Calculations on an Al-on-Zn substitution (site 1 of 3) in La2MgPt3Zn4 (C222) (on 1 of 12 sublattice sites) with r²SCAN yield a lattice constant a of 5.804 Å, a b-axis length of 5.814 Å, a cell length c of 11.71 Å, a mean distance between the dopant and its 8 nearest neighbours of 2.734 Å and a change in average atomic volume of 0.214 %. With r²SCAN, we obtain for a Zr-on-Sr substitution (13-fold site) in BaSr3Zn2 (P4mm) (on 1 of 12 sublattice sites) a lattice constant a of 3.936 Å, a cell length c of 14.41 Å, a mean distance between the dopant and its 13 nearest neighbours of 3.682 Å and a change in average atomic volume of -4.363 %. With r²SCAN, we obtain for LaRu2Sb2 (Fmmm) a lattice constant a of 6.295 Å, a b-axis length of 6.292 Å, a cell length c of 11.12 Å, a density ρ of 8.811 g cm⁻³, an average nearest-neighbour interatomic distance of 2.756 Å and a mean La–neighbor distance (16 nearest neighbors) of 3.521 Å. Calculations on N substituting for O (next to 2 Al and 1 V) in AlVO4 (Pnc2) (1 in 16) with HSE06 yield a lattice constant a of 4.666 Å, a b-axis length of 4.349 Å, a cell length c of 5.476 Å, a mean distance between the dopant and its 3 nearest neighbours of 1.962 Å and a change in average atomic volume of 1.214 %.